Simulation summary

crystal & space group & system & functional & result \\
\hline
BaLu2O4 & Pnma & at 300 K & r²SCAN & median group velocity of heat-carrying phonons along the direction of lowest thermal conductivity 2.1 km s⁻¹; median lifetime of heat-carrying phonons along the direction of lowest thermal conductivity 23 ps \\
Mn$_{3}$PtO$_{8}$ & R$\bar{3}$m, rhombohedral & T/K = 300 & r2SCAN+U+rVV10 & median group velocity of heat-carrying phonons along the direction of lowest thermal conductivity 1.4 km s⁻¹; median lifetime of heat-carrying phonons along the direction of lowest thermal conductivity 41 ps \\
Mn$_{2}$PtSe$_{6}$ & C2/m, monoclinic & T/K = 300 & r2SCAN+rVV10 & median group velocity of heat-carrying phonons along the direction of lowest thermal conductivity 1.1 km s⁻¹; median lifetime of heat-carrying phonons along the direction of lowest thermal conductivity 72 ps \\
2H-WS$_{2}$ & - & T/K = 600 & r2SCAN+rVV10 & median group velocity of heat-carrying phonons along the direction of highest thermal conductivity 2.4 km s⁻¹; κ-weighted median phonon lifetime for transport along the most conductive direction 33 ps \\
Sr2ZnAsP & Cmc21 & at 600 K & r2SCAN+rVV10 & median group velocity of heat-carrying phonons along the direction of lowest thermal conductivity 1.9 km s⁻¹; median lifetime of heat-carrying phonons along the direction of lowest thermal conductivity 3.6 ps \\
AuInSe$_{2}$ & P4$_{2}$/m, tetragonal & T/K = 300 & r2SCAN+rVV10 & median group velocity of heat-carrying phonons along the direction of highest thermal conductivity 1.7 km s⁻¹; κ-weighted median phonon lifetime for transport along the most conductive direction 8.1 ps \\
BaGd$_{2}$Se$_{4}$ & Pnma, orthorhombic & T/K = 600 & r2SCAN+rVV10 & median group velocity of heat-carrying phonons along the direction of highest thermal conductivity 1.3 km s⁻¹; κ-weighted median phonon lifetime for transport along the most conductive direction 4.7 ps \\
SrCo2O4 & P21/m & at 300 K & r2SCAN+U & median group velocity of heat-carrying phonons along the direction of highest thermal conductivity 3.2 km s⁻¹; κ-weighted median phonon lifetime for transport along the most conductive direction 8.9 ps \\
Ca$_{3}$Sn$_{2}$S$_{7}$ & P6$_{3}$, hexagonal & T/K = 300 & r2SCAN+rVV10 & median group velocity of heat-carrying phonons along the direction of lowest thermal conductivity 1.7 km s⁻¹; median lifetime of heat-carrying phonons along the direction of lowest thermal conductivity 29 ps \\
GeTeSe & P2$_{1}$/m, monoclinic & T/K = 600 & r2SCAN+rVV10 & median group velocity of heat-carrying phonons along the direction of highest thermal conductivity 1.4 km s⁻¹; κ-weighted median phonon lifetime for transport along the most conductive direction 3.0 ps \\
MgTa$_{2}$S$_{4}$ & Imm2, orthorhombic & T/K = 300 & r²SCAN & median group velocity of heat-carrying phonons along the direction of lowest thermal conductivity 3.3 km s⁻¹; median lifetime of heat-carrying phonons along the direction of lowest thermal conductivity 31 ps \\
WTe2 & Pmn21 & at 300 K & r2SCAN+rVV10 & median group velocity of heat-carrying phonons along the direction of lowest thermal conductivity 1.1 km s⁻¹; median lifetime of heat-carrying phonons along the direction of lowest thermal conductivity 140 ps \\
SrEr$_{2}$S$_{4}$ & Pnma, orthorhombic & T/K = 600 & r²SCAN & median group velocity of heat-carrying phonons along the direction of highest thermal conductivity 1.6 km s⁻¹; κ-weighted median phonon lifetime for transport along the most conductive direction 4.4 ps \\
La$_{2}$Zr$_{2}$O$_{5}$Se$_{2}$ & I4/mmm, tetragonal & T/K = 300 & r²SCAN & median group velocity of heat-carrying phonons along the direction of lowest thermal conductivity 1.9 km s⁻¹; median lifetime of heat-carrying phonons along the direction of lowest thermal conductivity 30 ps \\
LaMnSbO & P4/nmm, tetragonal & T/K = 300 & r²SCAN & median group velocity of heat-carrying phonons along the direction of highest thermal conductivity 1.5 km s⁻¹; κ-weighted median phonon lifetime for transport along the most conductive direction 13 ps \\
CsUO$_{3}$Cl & P2$_{1}$/m, monoclinic & T/K = 300 & r²SCAN & median group velocity of heat-carrying phonons along the direction of highest thermal conductivity 1.6 km s⁻¹; κ-weighted median phonon lifetime for transport along the most conductive direction 1.6 ps \\
Cs$_{2}$Pd$_{3}$Se$_{4}$ & Fmmm, orthorhombic & T/K = 300 & r2SCAN+rVV10 & median group velocity of heat-carrying phonons along the direction of lowest thermal conductivity 0.85 km s⁻¹; median lifetime of heat-carrying phonons along the direction of lowest thermal conductivity 23 ps \\
Ba$_{2}$TmInSe$_{5}$ & Cmc2$_{1}$, orthorhombic & T/K = 600 & r2SCAN+rVV10 & median group velocity of heat-carrying phonons along the direction of lowest thermal conductivity 1.3 km s⁻¹; median lifetime of heat-carrying phonons along the direction of lowest thermal conductivity 11 ps \\
2H-CuFeO2 & P63/mmc & at 600 K & r2SCAN+U & median group velocity of heat-carrying phonons along the direction of highest thermal conductivity 4.3 km s⁻¹; κ-weighted median phonon lifetime for transport along the most conductive direction 9.3 ps \\
mitrofanovite Pt$_{3}$Te$_{4}$ & - & T/K = 300 & r2SCAN+rVV10 & median group velocity of heat-carrying phonons along the direction of lowest thermal conductivity 0.86 km s⁻¹; median lifetime of heat-carrying phonons along the direction of lowest thermal conductivity 73 ps \\
monoclinic InSe & C2/m, monoclinic & T/K = 600 & r2SCAN+rVV10 & median group velocity of heat-carrying phonons along the direction of lowest thermal conductivity 1.0 km s⁻¹; median lifetime of heat-carrying phonons along the direction of lowest thermal conductivity 9.6 ps \\
ZnSiP & Cm & at 300 K & r2SCAN+rVV10 & median group velocity of heat-carrying phonons along the direction of lowest thermal conductivity 1.8 km s⁻¹; median lifetime of heat-carrying phonons along the direction of lowest thermal conductivity 9.5 ps \\
BaSm$_{2}$S$_{4}$ & Pnma, orthorhombic & T/K = 600 & r2SCAN+rVV10 & median group velocity of heat-carrying phonons along the direction of highest thermal conductivity 1.9 km s⁻¹; κ-weighted median phonon lifetime for transport along the most conductive direction 4.6 ps \\
In$_{2}$GeS$_{4}$ & Pnma, orthorhombic & T/K = 600 & r²SCAN & median group velocity of heat-carrying phonons along the direction of highest thermal conductivity 1.4 km s⁻¹; κ-weighted median phonon lifetime for transport along the most conductive direction 3.5 ps \\
NaFeAs & P4/nmm & at 300 K & r²SCAN & median group velocity of heat-carrying phonons along the direction of highest thermal conductivity 1.7 km s⁻¹; κ-weighted median phonon lifetime for transport along the most conductive direction 7.9 ps \\
Ba$_{2}$Cu(BO$_{3}$)$_{2}$ & C2/m, monoclinic & T/K = 300 & r²SCAN & median group velocity of heat-carrying phonons along the direction of highest thermal conductivity 2.5 km s⁻¹; κ-weighted median phonon lifetime for transport along the most conductive direction 3.0 ps \\
Sr$_{2}$NCl & R$\bar{3}$m, rhombohedral & T/K = 600 & r²SCAN & median group velocity of heat-carrying phonons along the direction of highest thermal conductivity 1.9 km s⁻¹; κ-weighted median phonon lifetime for transport along the most conductive direction 2.4 ps \\
CuCo3(PO4)4 & Pm & at 600 K & r2SCAN+U & median group velocity of heat-carrying phonons along the direction of highest thermal conductivity 2.4 km s⁻¹; κ-weighted median phonon lifetime for transport along the most conductive direction 1.3 ps \\
HfS$_{3}$ & P2$_{1}$/m, monoclinic & T/K = 300 & r2SCAN+rVV10 & median group velocity of heat-carrying phonons along the direction of highest thermal conductivity 2.5 km s⁻¹; κ-weighted median phonon lifetime for transport along the most conductive direction 31 ps \\
Ce$_{2}$CdO$_{2}$Se$_{2}$ & P4$_{2}$/nmc, tetragonal & T/K = 600 & r²SCAN & median group velocity of heat-carrying phonons along the direction of highest thermal conductivity 1.7 km s⁻¹; κ-weighted median phonon lifetime for transport along the most conductive direction 3.8 ps \\
EuBi$_{2}$O$_{4}$Cl & P4/mmm, tetragonal & T/K = 300 & r²SCAN & median group velocity of heat-carrying phonons along the direction of lowest thermal conductivity 1.0 km s⁻¹; median lifetime of heat-carrying phonons along the direction of lowest thermal conductivity 25 ps \\
NiBSe$_{3}$ & C2/m, monoclinic & T/K = 600 & r2SCAN+rVV10 & median group velocity of heat-carrying phonons along the direction of highest thermal conductivity 2.8 km s⁻¹; κ-weighted median phonon lifetime for transport along the most conductive direction 24 ps \\